{"compound": "amorphous In-Ga-O with In:Ga = 1:5", "system": "Ga atom (bonded to 4 O; 3.05 Å from the defect) at interstitial H (charge -1; as a hydroxyl; nearest metals Ga at 2.4 Å, Ga at 2.5 Å, In at 2.6 Å, Ga at 3.0 Å and Ga at 3.1 Å)", "method": "r²SCAN", "remark": "not checked against measurements; a learned potential made the glass; metals trap two of the electrons, and in HSE06 such forms are almost never as stable as charge +1; without the cell's charged background, about 0.2 eV higher per unit of positive charge; with the core hole its sign may differ", "Ga 1s binding energy shift in the initial-state approximation, relative to the Ga mean in the pristine film [eV]": 0.14, "initial-state chemical shift of the Ga 1s XPS binding energy from the same atom's defect-free value [eV]": 0.09}